polar orthorhombic (Pca21) HfO2 with Nd on 6.25% of the cation sites and compensating vacancies on 1.56% of the O sites, ε_biax = -2%, (111) film, one Hf30Nd2O63 SQS, monodomain, axes: 1 long, 3 along P (P = 0 in fluorite) by r2SCAN+rVV10 (remark: not checked against measurements) => elastic constant C11 415 GPa, elastic constant C22 403 GPa, elastic constant C33 399 GPa, elastic constant C23 139 GPa, elastic constant C13 138 GPa, elastic constant C12 172 GPa
polar o-Hf0.25Zr0.75O2 with 3.12% of the cations replaced by Ge, unstressed, one Zr24Hf7GeO64 special quasi-random structure, single-domain, long axis labelled 1, positive 3 along the polarization relative to the fluorite parent phase by DFT-HSE06 (remark: not checked against measurements) => elastic constant C11 318 GPa, elastic constant C22 396 GPa, elastic constant C33 398 GPa, elastic constant C23 131 GPa, elastic constant C13 91 GPa, elastic constant C12 120 GPa
polar orthorhombic (Pca21) ZrO2 with N on 3.12% of the anion sites and H on 3.12% of the anion sites, stress-free, Zr32O60N2H2 cell, single domain, axis 1 the long one and 3 along the polarization as counted from fluorite by r2SCAN+rVV10 (remark: not checked against measurements) => elastic constant C11 377 GPa, elastic constant C22 384 GPa, elastic constant C33 385 GPa, elastic constant C23 131 GPa, elastic constant C13 113 GPa, elastic constant C12 146 GPa
Ca-Si co-doped wurtzite AlN with 16.7% Ca and 16.7% Si on the cation sites, (0001) film, +3% biaxial strain, one Al32Ca8Si8N48 SQS, single-domain by DFT (LDA) (remark: not checked against measurements) => elastic constant C11 265 GPa, elastic constant C12 99 GPa, elastic constant C13 103 GPa, elastic constant C33 235 GPa, elastic constant C44 100 GPa
In-Gd co-doped wurtzite AlN with 4.17% In and 4.17% Gd on the cation sites, zero stress, one Al44In2Gd2N48 special quasirandom structure (SQS), single-domain by DFT-HSE06 (remark: not checked against measurements) => elastic constant C11 368 GPa, elastic constant C12 139 GPa, elastic constant C13 112 GPa, elastic constant C33 350 GPa, elastic constant C44 110 GPa
wurtzite GaN with In on 41.7% of the cation sites, stress-free, one quasi-random Ga28In20N48 cell, single domain by DFT-HSE06 (remark: not checked against measurements) => elastic constant C11 296 GPa, elastic constant C12 122 GPa, elastic constant C13 97 GPa, elastic constant C33 317 GPa, elastic constant C44 77 GPa
wurtzite GaN with Zn on 25% of the cation sites and Ti on 25% of the cation sites, stress-free, one quasi-random Ga24Zn12Ti12N48 cell, single domain by r2SCAN+rVV10 (remark: not checked against measurements) => elastic constant C11 294 GPa, elastic constant C12 138 GPa, elastic constant C13 120 GPa, elastic constant C33 291 GPa, elastic constant C44 73 GPa
Zn-W co-doped wurtzite GaN with 12.5% Zn and 4.17% W on the cation sites, zero stress, one Ga40Zn6W2N48 special quasirandom structure (SQS), single-domain by r2SCAN+rVV10 (remark: not checked against measurements) => elastic constant C11 330 GPa, elastic constant C12 133 GPa, elastic constant C13 99 GPa, elastic constant C33 348 GPa, elastic constant C44 85 GPa